## ZnY2ScC [P4/mmm]
DFT (r2SCAN) results
density of states within about 0.2 eV of the Fermi level: 0.776 states/eV per atom

## ZrTiPdIn [P4mm]
HSEsol results
density of states within about 0.2 eV of the Fermi level: 0.729 states/eV per atom

## rock salt ZrC, +3% biaxial strain parallel to (110), zero out-of-plane strain
MS2 results
density of states within about 0.2 eV of the Fermi level: 0.145 states/eV per atom
energy relative to the unstrained cell: 38.57 meV/atom
mean in-plane stress, positive in tension: 15.11 GPa

## tetragonal TiInPd₂ [P4/mmm, #123]
DFT (LDA) results
density of states within about 0.2 eV of the Fermi level: 0.614 states/eV per atom
mean Fermi velocity: 3.294 10⁵ m/s

## cubic RhLa₂ [Fm3̄m, #225]
DFT (LDA) results
density of states within about 0.2 eV of the Fermi level: 0.986 states/eV per atom
mean Fermi velocity: 4.403 10⁵ m/s
elastic constant C11: 115.6 GPa
elastic constant C12: 43.05 GPa
elastic constant C44: -6.96 GPa

## Nb4W [I4/m], +1.5% biaxial strain in the (001) plane
vdW-DF3-opt2 results
density of states within about 0.2 eV of the Fermi level: 1.138 states/eV per atom
energy relative to the unstrained cell: 4.786 meV/atom
mean in-plane stress, positive in tension: 3.086 GPa

## Sn3Si7 [I-4m2], -1.5% biaxial strain in the (001) plane
DFT (PBEsol) results
density of states within about 0.2 eV of the Fermi level: 0.196 states/eV per atom
energy relative to the unstrained cell: 3.811 meV/atom
mean in-plane stress, positive in tension: -1.547 GPa

## tetragonal NiRu₂Mo [P4/mmm, #123]
HSE03 results
density of states within about 0.2 eV of the Fermi level: 0.450 states/eV per atom
mean Fermi velocity: 6.396 10⁵ m/s